Calculated properties

Formula	Symmetry	Case	Theory	Remark	Result
CdSnZn2O4	Imm2	-	mBEEF	-	calculated band gap 1.1 eV
Co3Sb	Pm-3m, #221	-	PET-OMat-S (machine-learned potential)	-	bulk modulus 162 GPa
Sr2ZrIrO6	C2/m, #12	2 GPa	PBEsol	-	calculated band gap 0.0 eV
MoWIr4Al2	P4/mmm	-	r2SCAN	-	calculated band gap 0.0 eV
ZnGa2GeO6	R3, #146	-	PBEsol	-	static permittivity 15
Cu2AsCl	P3m1, #156	1.5 GPa	r2SCAN	-	lattice constant a 3.356 Å; lattice constant c 6.871 Å; density 5.884 g/cm³; mean distance to the nearest neighbour 2.354 Å; shortest distance from Cl to its first shell of neighbours 2.242 Å; longest distance from Cl to its first shell of neighbours 2.493 Å
MnCo2Pb	Fm-3m, #225	under uniaxial strain of -0.75% in the [001] direction	MS-B86bl	-	net moment 1.3 μB/atom
ScBiO3	P-1, #2	-	HSE06	-	calculated band gap 3.7 eV
Ca4HgSn2	R-3m, #166	-	HSE06	doubtful: the gap is so narrow that the bands may be crossed or inverted	calculated smallest direct gap 0.794 eV
CsMg3ZnPAs2	Pmm2	-	GAM	-	extinction coefficient at 193 nm 1.923
AuIn2SnBi	P3m1	-	HSE06	-	calculated band gap 0.0 eV
Sc4Zr2Al2SiC	I4/mmm, #139	-	LDA	-	density of states within about 0.2 eV of the Fermi level 0.484 states/eV per atom
Sn2Si5C	I-4, #82	+1.2% biaxial strain parallel to (001)	PBE0	-	calculated smallest direct gap 1.457 eV
Ta3Pt3Cu4	P3m1	on the lattice of Ta3Co3Cu4	LDA	-	calculated band gap 0.0 eV
TaIr7	Fm-3m, #225	-	GFN1-xTB (tight binding)	-	bulk modulus 236 GPa
Ti4MoAl3	P4/mmm, #123	-	r2SCAN	-	density of states within about 0.2 eV of the Fermi level 0.672 states/eV per atom
TiMn4Al	F-43m, #216	-4.5% biaxial strain parallel to (111)	LDA	-	reflectance at 589 nm 69.36 %; refractive index at 589 nm 3.531; extinction coefficient at 589 nm 5.056; refractive index at 193 nm 0.869; extinction coefficient at 193 nm 2.437
Ga3B3As4P2	P3m1, #156	-	PBEsol	-	energy of formation 0.0 eV/atom
GeSn3S6Te2	P3m1, #156	+2.25% shear deformation between [11-20] and [1-100]	vdW-DF-cx	doubtful: the average over energy may be far from the value at the Fermi level itself, and can even change the other way	density of states within about 0.4 eV of the Fermi level 0.267 states/eV per atom
NbMnAs	P-62m, #189	-	LDA	not the ground state; doubtful: it relaxed to a cell whose proportions differ from the given one's by over 8%	orbital moment of the most magnetic element 0.008 μB; Poisson's ratio (Hill average) 0.336; longitudinal speed of sound in a polycrystal 6.276 km/s; transverse speed of sound in a polycrystal 3.122 km/s; elastic Debye temperature 437.0 K
UCo4Sn	F-43m, #216	under uniaxial strain of +0.5% in the [111] direction	HISS	-	density of states within about 0.2 eV of the Fermi level 0.471 states/eV per atom; energy relative to the unstrained cell 0.242 meV/atom; uniaxial stress, positive in tension 1.195 GPa
InAl4P4Sb	R3m, #160	+2% biaxial strain parallel to (0001)	PBEsol	-	hole mass (harmonic mean over directions) 0.271 m_e; energy relative to the unstrained cell 8.577 meV/atom; mean in-plane stress, positive in tension 2.925 GPa
SrCaPt6Ga4	P6/mmm, #191	-	HSE06	-	energy of formation -1.0 eV/atom
Ga2GeSe5	Cmcm, #63	-	PBEsol	-	calculated band gap 0.0 eV